Calculated properties

HISS gives neutral H_i in MgK2Cl2I2 in No. 139 (supercell of 35 atoms) a calculated widest gap near the Fermi level of 3.971 eV, a calculated gap between filled and empty levels of 3.971 eV, a net spin moment of the cell of 1 μB and a largest spin moment on one atom of 0.797 μB.

DFT-HSE06 gives a (100) film of BaPt2Zn4 (about 8 Å thick (on the ordered crystal's own axes)) a calculated band gap of 0.00 eV.

DFT-r2SCAN gives Cr_Pt in fluorite-type Al2Pt in No. 225 (sublattice concentration 1/8) a substitution energy of 4.37 eV.

MACE-MPA-0 (machine-learned potential) predicts that TaTiB3 in No. 63 (remark: without LO-TO splitting) has a highest zone-center phonon frequency of 859 cm⁻¹.